Within r2SCAN-L, TaCuGa₂ (P4/mmm, no. 123) is found to have a DOS within ~0.2 eV of E_F of 0.214 states/eV per atom and a mean Fermi speed of 7.866 10⁵ m/s. Within LDA (VWN), Sc₄GaN₅ (Immm, no. 71) is found to have a theoretical energy gap of 0.30 eV. Within HSE06, MgTiCuZn (F4̄3m, no. 216) is found to have a volume of 15.3 Å³ per atom. Zr₂InN (R3̄m, no. 166) was studied in PBEsol, where its volume equals 17.0 Å³ per atom.